Simulation summary

With MACE-MPA-0 (machine-learned potential), we obtain for ZnHgBa2O4 (space group P4/mmm) (+2% equibiaxial strain in (001)) a lowest zone-center optical phonon frequency (negative if imaginary) of 38.62 cm-1.
Calculations on PbHfSrBaO6 (space group Pmm2) with SevenNet-0 (machine-learned potential) yield a lowest zone-center optical phonon frequency (negative if imaginary) of -101.9 cm-1.
Calculations on B11 AgZr (space group P4/nmm) (-1% equibiaxial strain in (100)) with PET-OMAD-S (machine-learned potential) yield a lowest zone-center optical phonon frequency (negative if imaginary) of 126.6 cm-1.
Calculations on NbHfGe2O8 (space group I-4m2) with MACE-MPA-0 (machine-learned potential) yield a lowest zone-center optical phonon frequency (negative if imaginary) of 123.8 cm-1.
Calculations on NaCsI2 (space group P-3m1) with MACE-MPA-0 (machine-learned potential) yield a lowest zone-center optical phonon frequency (negative if imaginary) of 42.25 cm-1.
Calculations on OsBaSrO4 (space group I4mm) with MACE-MPA-0 (machine-learned potential) yield a lowest zone-center optical phonon frequency (negative if imaginary) of 92.51 cm-1.
Calculations on Ga6P5As (space group Cm) with GFN1-xTB (tight binding) yield a lowest zone-center optical phonon frequency (negative if imaginary) of 51.02 cm-1.
Calculations on TiSiC2 (space group P3m1) (+1% equibiaxial strain in (0001)) with DFT (LDA) yield a lowest zone-center optical phonon frequency (negative if imaginary) of 212.9 cm-1.
Calculations on Cs2LiLuCl6 (space group Fm-3m) with WC yield a lowest zone-center optical phonon frequency (negative if imaginary) of 49.13 cm-1.
With MEAM (force field), we obtain for Co2FeMn (space group Cmm2) a lowest zone-center optical phonon frequency (negative if imaginary) of 29.88 cm-1.
With DFT (PBEsol), we obtain for Zn3MgS4 (space group P3m1) (+1.5% equibiaxial strain in (0001)) a lowest zone-center optical phonon frequency (negative if imaginary) of 51.82 cm-1.
With DFT (PBE), we obtain for WC-type NbN a lowest zone-center optical phonon frequency (negative if imaginary) of 504.0 cm-1.